Computed values

RPBE on rescaled r2SCAN geometries gives P in an interstitial position in CuAl<sub>2</sub> (I4/mcm, tetragonal) (lowest-energy site, P referenced to gas-phase P2) (remark: not checked against measurements) a solution energy E<sub>sol</sub> excluding zero-point energy of 0.17 eV and an impurity solution energy after r2SCAN zero-point correction of 0.21 eV.
rev-vdW-DF2 on r2SCAN+rVV10 geometries predicts that one Xe atom in hydrogenated amorphous carbon with 36 atomic percent hydrogen (simulated as C<sub>96</sub>H<sub>54</sub>) (at the minimum-energy site of one simulation cell, centre 2.94 Å from the closest atom of the guest-free glass, closest contact Xe···H = 2.96 Å) (remark: not checked against measurements; the glass is a bond-switching model) has an insertion energy (from the gas phase, negative when bound) of -0.43 eV.
RPBE on rescaled r2SCAN geometries gives Cl in an interstitial position in NiSi (Pnma, orthorhombic) (most stable site, Cl takes a site of Si and pushes that atom out, Cl next to 6 Ni and 3 Si, one Si atom moved from its own site to a site of Ni, host Ni displaced off the lattice sites, Cl taken from HCl with release of H2) (remark: not checked against measurements; the small cell strains the interstitial, raising its energy) a solution energy E<sub>sol</sub> excluding zero-point energy of 5.50 eV and an impurity solution energy after r2SCAN zero-point correction of 5.48 eV.
r2SCAN on r2SCAN+rVV10 geometries gives one HCl molecule in hydrogenated amorphous silicon carbon nitride (SiCN:H) with 21 at.% H (model composition Si<sub>46</sub>N<sub>32</sub>C<sub>26</sub>H<sub>28</sub>) (at the minimum-energy site of one simulation cell, centre 2.45 Å from the closest atom of the guest-free glass, closest contact H···N = 1.73 Å) (remark: not checked against measurements; the glass is a bond-switching model; bonds of the glass change; for the intact gas, which may also react with the glass; counted from a lower form of the glass) an insertion energy (from the gas phase, negative when bound) of -0.27 eV.
r2SCAN on r2SCAN+rVV10 geometries gives one triplet O2 molecule in low-k organosilicate glass (SiCOH) with a 2:3 CH3:Si ratio (Si<sub>27</sub>C<sub>18</sub>O<sub>45</sub>H<sub>54</sub> supercell) (at the minimum-energy site of one simulation cell, centre 2.67 Å from the closest atom of the guest-free glass, closest contact O···H = 2.61 Å) (remark: not checked against measurements; the glass is a bond-switching model; the search can miss sites where the gas takes an electron or reacts) an insertion energy (from the gas phase, negative when bound) of -0.07 eV.
r2SCAN+rVV10 predicts that one Ar atom in a-SiN:H ([H] = 20 at.%, cell composition Si<sub>44</sub>N<sub>62</sub>H<sub>26</sub>) (at the minimum-energy site of one simulation cell, centre 2.16 Å from the closest atom of the guest-free glass, closest contact Ar···H = 2.31 Å) (remark: not checked against measurements; the glass is a bond-switching model) has an insertion energy (from the gas phase, negative when bound) of 0.42 eV and a zero-point vibrational energy (ZPVE) correction to the solution energy of 0.02 eV.
r2SCAN+rVV10 predicts that one Ar atom in amorphous SiBCN network in which 8% of the atoms are hydrogen (simulation cell Si<sub>28</sub>B<sub>24</sub>N<sub>54</sub>C<sub>8</sub>H<sub>10</sub>) (at the minimum-energy site of one simulation cell, centre 2.57 Å from the closest atom of the guest-free glass, closest contact Ar···H = 2.59 Å) (remark: not checked against measurements; the glass is a bond-switching model) has an insertion energy (from the gas phase, negative when bound) of -0.16 eV and a zero-point vibrational energy (ZPVE) correction to the solution energy of 0.02 eV.
RPBE on r2SCAN geometries gives Ta incorporated on the Al sublattice in TiAl<sub>3</sub> (I4/mmm, tetragonal) (lowest-energy inequivalent site) (remark: not checked against measurements) a solution energy of Ta relative to bulk Ta and bulk Al of 0.67 eV.
PBE0-D3(BJ) on r2SCAN+rVV10 geometries predicts that one H2O molecule in amorphous Sc2O3 (at one cell's lowest site, centred 2.3 Å from the nearest atom of the undisturbed glass, closest contact H to O 1.46 Å) (remark: not checked against measurements; a learned potential made the glass; for the intact gas, which may also react with the glass) has an insertion energy (from the gas phase, negative when bound) of -0.70 eV.
r2SCAN+rVV10 on r2SCAN geometries predicts that an additional Na atom in F-doped silica glass (SiOF) with 7% F (q = +1, E<sub>F</sub> = E<sub>g</sub>/2 above the VBM, average of the lowest-energy sites of all cells) (remark: not checked against measurements; the glass is a bond-switching model) has a heat of solution relative to bulk Na of -2.03 eV and a solution energy relative to a free Na atom of -3.17 eV.
RPBE on rescaled r2SCAN geometries gives F trapped at a vacancy in Cu (Fm-3m) (F next to 12 Cu, including the vacancy's formation, F taken from HF with release of H2) (remark: not checked against measurements; it has a very soft mode at the vacancy, so its vibrations are rough) an impurity solution energy after r2SCAN zero-point correction of 2.11 eV.
PBEsol on rescaled r2SCAN geometries predicts that one hydrogen atom captured by a single vacancy in W (Im-3m, cubic) (H coordinated by 5 W, vacancy formation energy included, H referenced to gas-phase H<sub>2</sub>) (remark: not checked against measurements) has a solution energy E<sub>sol</sub> excluding zero-point energy of 2.96 eV.
PBEsol on rescaled r2SCAN geometries predicts that H bound to the Al vacancy in Ni<sub>2</sub>Al<sub>3</sub> (P-3m1, trigonal) (lowest-energy Al site, H coordinated by 1 Ni, vacancy formation energy included, H referenced to H<sub>2</sub> gas and Al to the pure element) (remark: not checked against measurements) has a solution energy E<sub>sol</sub> excluding zero-point energy of 2.57 eV and an impurity solution energy after r2SCAN zero-point correction of 2.59 eV.
optB86b-vdW on r2SCAN geometries gives Ni on Hf's site in HfN (Fm-3m) (remark: not checked against measurements) a solution energy of Ni relative to bulk Ni and bulk Hf of 3.17 eV.
HSE06 on r2SCAN geometries predicts that Sr interstitial in hydrogenated amorphous silicon nitride (a-SiN:H, 20 at.% H) (q = +2, E<sub>F</sub> = E<sub>g</sub>/2 above the VBM, average of the lowest-energy sites of all cells) (remark: not checked against measurements; the glass is a bond-switching model; the guest binds to a flaw of the glass in some cells) has a solution energy relative to a free Sr atom of -3.32 eV.
PBE0-D3(BJ) on r2SCAN+rVV10 geometries gives one Ne atom in Si<sub>30</sub>C<sub>10</sub>O<sub>55</sub>H<sub>30</sub> model of organosilicate glass (SiCOH) with a methyl-to-silicon ratio of 1:3 (at the minimum-energy site of one simulation cell, centre 2.84 Å from the closest atom of the guest-free glass, closest contact Ne···H = 2.84 Å) (remark: not checked against measurements; the glass is a bond-switching model) an insertion energy (from the gas phase, negative when bound) of -0.08 eV.
optB86b-vdW on r2SCAN geometries predicts that Ru incorporated on the N sublattice in TiN (Fm-3m, cubic) (remark: not checked against measurements) has an E<sub>sol</sub>(Ru) vs. bulk Ru and N<sub>2</sub> of 8.20 eV.
RPBE on r2SCAN geometries predicts that interstitially incorporated Ag in amorphous Ru<sub>50</sub>Ta<sub>50</sub> (geometry-optimized from the largest cavities, site average) (remark: not checked against measurements; a learned potential made the glass) has a heat of solution relative to bulk Ag of 1.49 eV.
HSE06 on r2SCAN geometries predicts that interstitially incorporated Ni in amorphous Si<sub>3</sub>N<sub>4</sub> (q = -1, E<sub>F</sub> = E<sub>g</sub>/2 above the VBM, average of the lowest-energy sites of all cells) (remark: not checked against measurements; a learned potential made the glass; the guest binds to a flaw of the glass in some cells; charge or spin leaves the guest in some cells) has a solution energy relative to a free Ni atom of -2.02 eV.
HSE06 on r2SCAN geometries predicts that interstitially incorporated Pb in amorphous InGaZnO<sub>4</sub> (q = +2, E<sub>F</sub> = E<sub>g</sub>/2 above the VBM, average of the lowest-energy sites of all cells) (remark: not checked against measurements; a learned potential made the glass) has a solution energy relative to a free Pb atom of -4.76 eV.
rev-vdW-DF2 on r2SCAN+rVV10 geometries predicts that one CO2 molecule in hydrogenated amorphous silicon, with 10% H (modelled as H12Si108) (at one cell's lowest site, centred 2.16 Å from the nearest atom of the undisturbed glass, closest contact C to H 2.29 Å) (remark: not checked against measurements; a learned potential made the glass; for the intact gas, which may also react with the glass) has an insertion energy (from the gas phase, negative when bound) of -0.03 eV.
r2SCAN predicts that Pt incorporated on the N sublattice in TiAlN<sub>2</sub> (I4<sub>1</sub>/amd, tetragonal) (chemically ordered alloy) (remark: not checked against measurements) has an E<sub>sol</sub>(Pt) vs. bulk Pt and N<sub>2</sub> of 8.51 eV.
r2SCAN+rVV10 on rescaled r2SCAN geometries predicts that one phosphorus atom captured by a single vacancy in Ir (Fm-3m, cubic) (P coordinated by 12 Ir, vacancy formation energy included, P referenced to gas-phase P2) (remark: not checked against measurements) has a solution energy E<sub>sol</sub> excluding zero-point energy of 0.15 eV and an impurity solution energy after r2SCAN zero-point correction of 0.16 eV.
RPBE on rescaled r2SCAN geometries gives interstitial H in Ta2N (P-31m) (most stable site, H taken from H2 gas) (remark: not checked against measurements) a solution energy E<sub>sol</sub> excluding zero-point energy of 0.43 eV and an impurity solution energy after r2SCAN zero-point correction of 0.43 eV.